DFT results

1. C12H12N2O5S (space group P-1, #2): r2SCAN+rVV10 shifted to the HSE06 gap calculated onset above band gap 0.07 eV, onset of direct absorption at 10 per μm 2.67 eV, direct absorption at 589 nm 0.00 per μm, efficiency of an ideal solar cell 0.5 μm thick by direct absorption 11.1 %
2. Hf2Pt2GaBi intermetallic (space group I-42d, #122): r2SCAN shifted to the HSE06 gap calculated onset above band gap 0.41 eV, onset of direct absorption at 10 per μm 1.69 eV, direct absorption at 589 nm 19 per μm, efficiency of an ideal solar cell 0.5 μm thick by direct absorption 21.4 %
3. KLi2Bi intermetallic (space group Pmmn, #59): r2SCAN shifted to the HSE06 gap with spin–orbit coupling calculated onset above band gap 0.19 eV, onset of direct absorption at 10 per μm 2.05 eV, direct absorption at 589 nm 12 per μm, efficiency of an ideal solar cell 0.5 μm thick by direct absorption 14.2 %
4. AuTeBr8 (space group P-1, #2): r2SCAN+rVV10 shifted to the HSE06 gap calculated onset above band gap 0.02 eV, onset of direct absorption at 10 per μm 2.12 eV, direct absorption at 589 nm 9.5 per μm, efficiency of an ideal solar cell 0.5 μm thick by direct absorption 25.8 %